DFT results

cubic BAs in #216, vacancy on the B sublattice, net spin 1 μB at charge -2 and 0 μB at charge -3 | HSE06 | E(2−/3−) - E_VBM: 1.54 eV | E_CBM - E(2−/3−): 0.28 eV
α-Al2O3, Co substituting for Al | DD-RSH-CAM (remark: less sure for a partly filled d or f shell; the host's gap may be too wide; this method missed its lab check) | E(2+/0) - E_VBM: 1.29 eV | E_CBM - E(2+/0): 8.69 eV | E(0/1−) - E_VBM: 4.04 eV | E_CBM - E(0/1−): 5.94 eV | E(1−/2−) - E_VBM: 9.13 eV | E_CBM - E(1−/2−): 0.85 eV
AlSb in #216, Cr substituting for Al | DD-RSH-CAM (remark: spin-orbit coupling matters here, and is left out; may be too deep; less sure for a partly filled d or f shell; a charge may not be stable; this method missed its lab check) | E(1−/2−) - E_VBM: 1.57 eV | E_CBM - E(1−/2−): 0.22 eV
same-plane sulfur divacancy in freestanding single-layer GeS with the puckered structure | r²SCAN+rVV10 (remark: the same atoms are lower as another defect; such values missed their lab check) | E(1+/0) - E_VBM: 0.51 eV | E_CBM - E(1+/0): 1.47 eV | Fermi-level position of the +1/0 charge-state transition, with the vacuum level as zero: -4.83 eV | E(0/1−) - E_VBM: 1.55 eV | E_CBM - E(0/1−): 0.43 eV | Fermi-level position of the 0/-1 charge-state transition, with the vacuum level as zero: -3.79 eV